Calculated properties

compound; space group; system; functional; shortest Al–O bond length at peak stress among bonds present in the unstrained crystal [angstrom]; longest Al-O distance at maximum stress among pairs that are neighbours in the undeformed lattice [angstrom]
alumina; R-3c; corundum-type structure, in tension along [10-11], other stresses relaxed; r2SCAN; 1.82; 2.39